{"compound": "Eu4OCl6", "space_group": "P63mc, hexagonal", "system": "at 300 K", "method": "r2SCAN+rVV10", "3rd-order/2nd-order force ratio in percent for thermal displacements with classical statistics": 21, "four-phonon percentage of the total scattering rate of heat-carrying phonons": 12, "percent of lattice heat conduction due to interband phonon tunneling": 20}
{"compound": "IrAl3", "space_group": "P63/mmc, hexagonal", "system": "at 300 K", "method": "r2SCAN", "3rd-order/2nd-order force ratio in percent for thermal displacements with classical statistics": 16, "four-phonon percentage of the total scattering rate of heat-carrying phonons": 5, "percent of lattice heat conduction due to interband phonon tunneling": 6}
{"compound": "Sr2Al2SiO7", "space_group": "P21", "system": "at 300 K", "method": "r2SCAN", "3rd-order/2nd-order force ratio in percent for thermal displacements with classical statistics": 15, "four-phonon percentage of the total scattering rate of heat-carrying phonons": 8, "percent of lattice heat conduction due to interband phonon tunneling": 11}
{"compound": "Y4C7", "space_group": "P21/c, monoclinic", "system": "at 300 K", "method": "r2SCAN", "3rd-order/2nd-order force ratio in percent for thermal displacements with classical statistics": 15, "four-phonon percentage of the total scattering rate of heat-carrying phonons": 6, "percent of lattice heat conduction due to interband phonon tunneling": 6}
{"compound": "Pt2In2O7", "space_group": "Fd-3m, cubic", "system": "at 300 K", "method": "r2SCAN", "3rd-order/2nd-order force ratio in percent for thermal displacements with classical statistics": 11, "four-phonon percentage of the total scattering rate of heat-carrying phonons": 7, "percent of lattice heat conduction due to interband phonon tunneling": 3}
{"compound": "type-I clathrate Si", "space_group": "Pm-3n", "system": "at 300 K", "method": "r2SCAN", "3rd-order/2nd-order force ratio in percent for thermal displacements with classical statistics": 15, "four-phonon percentage of the total scattering rate of heat-carrying phonons": 5, "percent of lattice heat conduction due to interband phonon tunneling": 1}
{"compound": "perovskite neodymium orthochromite", "system": "at 300 K", "method": "r2SCAN+U", "3rd-order/2nd-order force ratio in percent for thermal displacements with classical statistics": 14, "four-phonon percentage of the total scattering rate of heat-carrying phonons": 5, "percent of lattice heat conduction due to interband phonon tunneling": 4}
{"compound": "CrWO3", "space_group": "P21/c, monoclinic", "system": "at 300 K", "method": "r2SCAN+U", "3rd-order/2nd-order force ratio in percent for thermal displacements with classical statistics": 16, "four-phonon percentage of the total scattering rate of heat-carrying phonons": 4, "percent of lattice heat conduction due to interband phonon tunneling": 2}